P incorporated on the Si sublattice (site 9 of 9) in ordered Sn0.25Si0.75 in P1, No. 1 (substituted fraction x = 1/18) was studied in SevenNet-0 (machine-learned potential), where its substitution energy equals -0.24 eV.

Substitutional Mn in W (substituted fraction x = 1/32) was studied in PET-OMat-S (machine-learned potential), where its substitution energy equals 0.62 eV.